DFT results

low-density a-InGaZnO₄ (ρ = 5.53 g/cm³), Ga atom (bonded to 4 O; 2.77 Å from the defect) at interstitial H (charge +1; as a hydroxyl; nearest metals Ga at 2.4 Å, In at 2.7 Å, Ga at 2.8 Å, Zn at 2.9 Å and In at 3.5 Å)
functional: r2SCAN
remark: such values missed their lab check; a learned potential made the glass
C_Q(⁷¹Ga): 13.4 MHz
EFG asymmetry parameter η: 0.58